| Compound | Symmetry | Theory | 300 K effective density of valence-band states NV [cm^-3] | Energy separation to the next valence band of the same spin [eV] | ΔE to VB top of opposite spin [eV] |
|---|---|---|---|---|---|
| BaZnMnF7 | P21/c | r²SCAN+U | 3.6e+20 | 0.00 | 0.99 |
| BaAg2NpBr8 | P-1 | r²SCAN+rVV10 | 3.8e+20 | 0.07 | 0.01 |